Calculated properties

Formula, Space group, System, Method, Remark, Result
F⁻-induced Si–Si bond scission in the silicon model cluster SiH2F–SiH3 in water, -, "plus 3 explicit H2O, etchant conc. 1 M, proceeding associatively", r2SCAN-D4/SMD//B3LYP-D4, "this method missed its lab check; no saddle was found, so a constrained structure stands in for it", ΔG(isolated reactants → TS3) at 25 °C with the Si-O bond forming in TS3 62.4 kJ/mol
an O vacancy in amorphous In-Ga-Zn oxide (In:Ga:Zn = 1:2:1), -, mean over 5 sites with 1 In + 1 Ga + 1 Zn around the O site, hybrid DFT (HSE06), a learned potential made the glass; not checked against measurements; the RPA puts such levels lower in energy, "Ec − ε(2+/0) 0.28 eV; energy separation EC − ET for the +2/0 transition, each charge state having made any downhill hop 0.04 eV; E_CBM − E(+2/0) with both charge states at the same site 0.43 eV"
cadmium telluride, -, "P_Te-Ag_Cd pair, charge +2, Cs symmetry, local vibrational mode: the 2nd highest of 4", DFT (r2SCAN), the structure may be metastable in r2SCAN, fractional contribution of the defect's phosphorus atom to the kinetic energy of the mode 0.86; kinetic energy fraction of the mode localized on the larger contributor of the 2 Te neighbors at 2.58 Å from the defect P 0.07; kinetic energy fraction of the mode localized on the smaller contributor of the 2 Te neighbors at 2.58 Å from the defect P 0.07; angle of the mode eigenvector to a ⟨110⟩ axis at the defect's phosphorus atom 0 °
hydroxylated alpha-Al2O3 (0001) carrying 15.3 × 10¹⁴ bridging OH/cm², -, "those unreacted O-H bonds that were held in place (15 per cell) around the step O-H* + Hf(MeCp)2Me(OMe) → O-Hf(MeCp)2(OMe)* + CH4, cell covering 1.4 square nanometres", finite-field PBEsol, not checked against measurements; each bond is taken as a local mode, "total infrared stretching intensity before the reaction step, polarised perpendicular to the surface 89 km/mol"
CH3CHOH adsorbate on the Mo(110) slab with a pre-existing adlayer of 2.3 Cp rings/nm², -, 1.75 nm² of surface per periodic cell, r2SCAN+rVV10//rev-vdW-DF2, the same calculation in rev-vdW-DF2 missed its lab check on clean surfaces; the clean surface's cell may differ in width, change in adsorption energy relative to the clean surface (positive = weaker binding) 0.19 eV
CaF2(111), -, "reaction Ca* + 2 F* + 2 Si(CH3)3(OCH3)(g) → Ca vacancy + Ca(OCH3)2(g) + 2 SiF(CH3)3(g) at a top Ca atom (originally bonded to 7 F), 1.52 nm² cell", r2SCAN+rVV10, this method missed its lab check on which materials etch, overall reaction energy per atom removed 6.79 eV
Al0.5Ga0.5N(0001) that is otherwise H-covered, -, "reaction NH2* + H* → NH3(g) (recombinative desorption) at two neighbouring top atoms (Ga-NH2 and Ga-H), one top atom in four left bare, the rest capped with H, 1.02 nm² cell", RPBE//r2SCAN+rVV10, r2SCAN+rVV10 missed its lab check on barriers; one random arrangement of the alloy; the surface rearranged as it relaxed, ΔE‡ from the start of the reaction path 1.65 eV; reverse activation energy relative to the adsorbed products 0.56 eV; overall energy barrier including desorption (largest rise from any state to a subsequent one) 2.39 eV
splitting of surface-bound AlI3 into surface-bound AlI2 and I on the Al/Rh-terminated (110) face of RhAl already carrying 15.8 adsorbed rhodium atoms per square nanometer, -, 1.01 nm² of surface per periodic cell, harmonic transition-state theory on r2SCAN+rVV10//rev-vdW-DF2, "the same calculation in rev-vdW-DF2 missed its lab check on clean surfaces' barriers; the surface itself rearranges; a bond is so stretched that an adsorbate may be little more than its pieces; an adsorbed state may be short-lived; it may split as it lands; a ligand has nearly left the adsorbed molecule; may be too fast, as any rise to the separated fragments isn't counted", log₁₀ of the forward rate constant kf (s⁻¹) at 200 °C 8.7; log₁₀ of the forward rate constant kf (s⁻¹) at 300 °C 9.3; log₁₀ of the forward rate constant kf (s⁻¹) at 400 °C 9.8
interstitial H in amorphous In-Ga-Zn oxide (In:Ga:Zn = 2:3:1), -, 174-atom sample no. 6, HSE06 + transition-state theory with r2SCAN prefactors, "a learned potential made the glass; the activation energy is too high, to judge by measurements", "log10 of the defect diffusivity in cm²/s, charge +1, 100 °C -19.3; log10 of the defect diffusivity in cm²/s, charge +1, 200 °C -15.6; log10 of the defect diffusivity in cm²/s, charge +1, 300 °C -13.3; log10 of the defect diffusivity in cm²/s, charge +1, 400 °C -11.6"
"HfO2 (amorphous, 6.7 surface OH per nm²)", -, "C atom (in C9H21O3Ti; bonded to H, O and 2 C; one of 3 alike) of the adsorbed product of the step O-H* + Ti(OiPr)4 → O-Ti(OiPr)3* + iPrOH, areal coverage of 0.84 per square nanometer", HSE06 ΔSCF on r2SCAN+rVV10 geometries, "not checked against measurements; one small patch, and a learned potential made the glass; the product may have lower forms", "core-level C 1s binding-energy shift (relative to C bonded to H, O and 2 C in gaseous Ti(OiPr)4) -1.00 eV"
an adlayer of C2H5 on Al/Cu-terminated θ-CuAl2(101), -, 1.41 nm² cell, rev-vdW-DF2, not checked against measurements, "average formation energy per adsorbate with respect to CH4 and H2 gases, 0.7 adsorbates/nm² 0.95 eV; average formation energy per adsorbate with respect to CH4 and H2 gases, 2.1 adsorbates/nm² 0.94 eV; average formation energy per adsorbate with respect to CH4 and H2 gases, 3.6 adsorbates/nm² 0.95 eV; average formation energy per adsorbate with respect to CH4 and H2 gases, 4.3 adsorbates/nm² 0.96 eV; average formation energy per adsorbate with respect to CH4 and H2 gases, 5.0 adsorbates/nm² 1.03 eV; average formation energy per adsorbate with respect to CH4 and H2 gases, 6.4 adsorbates/nm² 1.15 eV"
amorphous InZnO_x (In/Zn = 1/5), -, "O atom (bonded to 2 In and 2 Zn at 1.90 to 2.24 Å), quenched, defect-free, sample ID 5", HSE06 on r2SCAN geometries, such values missed their lab check; a learned potential made the glass, C_Q(¹⁷O) 2.82 MHz
Ag at a (11-23)[1-100] STGB in hcp Ru, -, "Ru-site substitution, solute areal density 3.63 nm⁻²", PBEsol + Landauer transport, the same calculation in r2SCAN missed its lab check on pure metals' clean boundaries; may not be converged, solute-induced increase in specific grain boundary resistance 0.028 fΩ m²; area-specific resistance 0.675 fΩ m²; mean electron reflectance 53.9 %; Landauer conductance per unit cross-sectional area 0.7981 ×10¹⁵ S/m²
excess chlorine atom in a-W4N, -, "average over simulation cells, zero-point energy not included", DFT (r2SCAN), "not checked against measurements; a most stable site has a host atom moved to another place, and a lower one may have been missed; a learned potential made the glass", dissolution energy per atom from gaseous Cl2 at the most stable site 0.76 eV
c-boron nitride, -, "H_i-O_N pair, charge 0, C3v symmetry, local vibrational mode: the highest of 2, mainly a stretch of B-H", RPBE at r2SCAN's lattice, -, ω_harm 2981 1/cm
ZnInGaO4, R3m, "Ca on Ga's site, ordered model, charge -1, no free-carrier scattering, 1e20 defects/cm³", PBEsol (partly with r2SCAN force constants) + T-matrix and Boltzmann transport, "the same calculation in r2SCAN missed its lab check on dopants that give free carriers; the real, disordered material conducts heat much less well", average phonon-defect scattering rate at 1.5 THz due to the mass difference only 0.10 ns⁻¹
MgO, Fm-3m, "S on O's site, charge +1, spin 1/2, about D2h symmetry, nucleus: Mg with 6 O at 2.10 to 2.11 Å, 3.63 Å from the atom with the most spin, mean of 4 alike", DD-PBE0 on HSE06 geometries, the isotropic part lacks core polarization, ²⁵Mg isotropic hyperfine coupling constant 0.47 MHz; anisotropic ²⁵Mg hyperfine coupling constant b (A∥ = a + 2b) -0.08 MHz
gaseous TaCl4(NiPr2), -, name: tetrachloro(diisopropylamido)tantalum, G0W0@ωB97X-D3(BJ)//ωB97X-D3(BJ), not checked against measurements, "electron binding energy of occupied level 13, numbered downward from the highest with degenerate levels taken together 13.5 eV; electron binding energy of occupied level 14, numbered downward from the highest with degenerate levels taken together 13.5 eV; electron binding energy of occupied level 15, numbered downward from the highest with degenerate levels taken together 13.9 eV; electron binding energy of occupied level 16, numbered downward from the highest with degenerate levels taken together 14.2 eV; electron binding energy of occupied level 17, numbered downward from the highest with degenerate levels taken together 14.3 eV; electron binding energy of occupied level 18, numbered downward from the highest with degenerate levels taken together 14.9 eV"
SiO2(101) surface (α-cristobalite) bearing 4.9 OH/nm² as single silanols, -, "reaction O-H* + AlCl3 → O-AlCl2* + HCl (first ligand exchange), cell cross-section 1.63 nm² parallel to the surface", RPBE//r2SCAN+rVV10, r2SCAN+rVV10 missed its lab check on barriers; a lower path may exist, "highest minimum-to-saddle barrier 0.80 eV; apparent activation energy (TS relative to the separated reactants) -0.05 eV; reverse reaction barrier, largest minimum-to-saddle-point rise 0.53 eV"
Ge(110) covered by 1 ML F (one per top Ge atom), -, "etch step (*Ge)GeF3 + H(g) → *Ge• + GeHF3(g) (H• breaking the last Ge-Ge back bond; once the site has reacted with 2 F2), simulation cell with a 1.36 nm² cross-section parallel to the surface", HSE06-D3(BJ)//r2SCAN+rVV10 with a ωB97M-V cluster correction, not checked against measurements, E_ads of the reactant prior to reaction (more negative = stronger binding) 0.02 eV
bixbyite indium sesquioxide, -, "N_O-Mg_In pair, charge +1, spin 1/2, on the In site with 6 O at a mean 2.19 Å, about C1 symmetry, nucleus: O with 1 Mg at 2.03 Å and 3 In at 2.13 to 2.23 Å, 3.16 Å from the atom with the most spin", hybrid DFT (HSE06), -, p-orbital spin population in the atom's PAW sphere 0.016 electrons
InAl3P4, P-43m, "Ce on Al's site, an ordered alloy, in the growth that favours it most, with chemical potentials relative to the elements of -2.81 eV for Ce and -0.74 eV for Al", r2SCAN with HSE06 band edges, not converged with the cell's size; not checked against measurements, "defect formation energy ΔHD,q (q = -1, EF = EV) 5.06 eV"
"otherwise clean, 2×1-reconstructed (001) face of silicon with rebonded steps of type SB", -, "reaction BH2* → BH* + H* (decomposition of an adsorbed fragment; the group's H moves to a surface Si atom that is three or more bonds from its site, and its B atom bonds to a surface Si atom that is two bonds from its site) at two neighbouring rebonded atoms at a step's foot (Si-BH2 and Si-H), cell cross-section 4.73 nm² parallel to the surface", r2SCAN+rVV10, "a bare dimer is flat rather than buckled in some state; its electronic state is in doubt; the steps were kept buckled, though a level form with spins is lower in some methods; the surface rearranged as it relaxed", d(H–Si) at the TS (bond formed) 1.70 Å; d(B–Si) at the TS (bond formed) 3.56 Å; d(B–H) at the TS (bond cleaved) 1.85 Å; minimum possible magnitude of the imaginary frequency at the saddle point 1134 1/cm
Ce-doped polar orthorhombic Hf0.5Zr0.5O2 (Pca2₁) with Ce on 12.5% of cation sites, -, "Hf14Zr14Ce4O64 SQS (one configuration), (111) film strained biaxially by 0%, collective polarization reversal, anions crossing the cation planes, Pbcm-mediated", DFT-PBEsol, the same calculation in r2SCAN+rVV10 missed its lab check; real films switch at far lower fields, "intrinsic switching field from the maximum slope of the energy path, forward 15.1 MV/cm; Ec,int from the path's maximum slope, backward direction 15.2 MV/cm"
clean rutile TiO2(110), -, "Hf atom (in C6H18HfN3; bonded to 3 N, and to 3 O of the surface) of reacted Hf(NMe2)4 (split into C6H18HfN3 (on O and Ti) and C2H6N (on Ti)), areal coverage of 0.87 per square nanometer", PBEsol ΔSCF on r2SCAN+rVV10 geometries, not checked against measurements; other products may be lower; less sure for a transition metal in a compound, Hf 4f7/2 core-level binding energy shift relative to hafnium bonded to 4 nitrogen atoms in gas-phase tetrakis(dimethylamido)hafnium 1.76 eV
beta-Ga2O3, C2/m, "Be on Ga's site next to Cl on O's site, charge +2, on the O site with 3 Ga at 1.84 to 1.94 Å and the Ga site with 4 O at 1.84 to 1.87 Å", DFT (r2SCAN), the ground state's spin is unsure, QTAIM charge of a single O atom 1.9 Å away from the defect centre -1.43 e; QTAIM charge of a single O atom 2.0 Å away from the defect centre -1.42 e; QTAIM charge of a single O atom 2.1 Å away from the defect centre -1.41 e; QTAIM charge of a single O atom 2.3 Å away from the defect centre -0.86 e; QTAIM charge of a single Ga atom 2.8 Å away from the defect centre 1.92 e; QTAIM charge of a single Ga atom 3.0 Å away from the defect centre 1.99 e
NbSi2, P6222, "free-standing 1.2 nm thick (10-10) film, 17 atomic layers, both faces Si-terminated and cut 0.66 Å above the next Si layer, 300 K, current along [1-210]", PBEsol + non-self-consistent spin-orbit coupling on rescaled r2SCAN geometries, not checked against measurements, width-normalized ballistic conductance at ΔEF = -0.2 eV 3.35 G₀/nm; width-normalized ballistic conductance at ΔEF = -0.1 eV 3.64 G₀/nm; width-normalized ballistic conductance at ΔEF = +0.1 eV 4.03 G₀/nm; width-normalized ballistic conductance at ΔEF = +0.2 eV 3.88 G₀/nm
silicon carbide, P63mc, "Ni_Si at the C core of the vacancy-type Frank partial, 4H, 1/4[0001] Burgers vector, ⟨11-20⟩ line, (0001) fault, lowest core configuration found, one defect per 12.3 Å of dislocation line", DFT (r2SCAN), "this method missed its lab check in Si; the core shifts or is rebuilt, so it depends on the defects' spacing", "Eb to the dislocation (Eb > 0 attractive), EF at midgap, q_core = 0, q_bulk = -1 2.14 eV; dislocation binding energy of the defect with charge +1, positive if attractive 3.00 eV; dislocation binding energy of the defect with charge 0, positive if attractive 2.68 eV; dislocation binding energy of the defect with charge -1, positive if attractive 1.83 eV"
gallium(III) nitride, -, "Mg_Ga-Mg_Ga pair, charge -1, spin 1/2, about Cs symmetry, nucleus: Ga with 4 N at 1.93 to 1.95 Å, 1.93 Å from the atom with the most spin, mean of 2 alike", DD-PBE0 on HSE06 geometries, -, nuclear quadrupole coupling constant (NQCC) of gallium-69 6.16 MHz; Voronoi spin population of the atom -0.006 electrons
ZB GaAs, -, "Tc at the Ga position, M_tot = 1 μ_B at q = +1, M_tot = 0 μ_B at q = 0", DD-r2SCAN, such values missed their lab check, "PL FWHM (0 K, electron capture, initial charge +1) 0.10 eV; emission linewidth at 0 K for hole capture by the 0 charge state 0.09 eV"
"wurtzite ZnO doped with Y (12.5% of cation sites), charge-compensated by cation vacancies (6.25% of cation sites)", -, "σ = 0, single SQS configuration, Zn39Y6O48", DFT (r2SCAN), the same calculation in r2SCAN+rVV10 missed its lab check, high-frequency relative permittivity ε∞ perpendicular to c 4.11; out-of-plane optical dielectric constant (parallel to c) 4.19
the aqueous cleavage of the Ge-Ge bond of Ge(GeH3)(OH)2-GeH3 (a cluster model of germanium) by HF2⁻, -, "no further explicit waters, etchant at 1 mol/L, associative path", r2SCAN-D4/SMD//B3LYP-D4, "this method missed its lab check; with so few waters the separated reactants lie too high, so the etchant seems too reactive", "Gibbs free energy of the reactant complex relative to the separated reactants at 25 °C -2.9 kJ/mol; ΔG of TS1 for Ge-F bond formation at 25 °C with respect to the separate reactants 50.1 kJ/mol; G(first intermediate, adduct) − G(separated reactants) at 25 °C 18.5 kJ/mol; G_rel of intermediate 2 after bond scission and attachment of a new group to the center (25 °C, reference: separated reactants) 86.1 kJ/mol; free energy of the third transition state (2 hydrogen transfers) relative to the isolated reactants at 25 °C 84.6 kJ/mol; Gibbs free energy of the product complex relative to the separated reactants at 25 °C -22.7 kJ/mol"